Computed values

Task: estimate the DFT (LDA) result for ScInPbCl6 [P312].
Answer: calculated band gap 2.7 eV